Simulation summary

According to r2SCAN+rVV10, KCu$_{2}$Te$_{2}$ (potassium copper telluride) (space group I4/mmm, No. 139) has a magnetic moment of 0.00 Bohr magnetons per atom.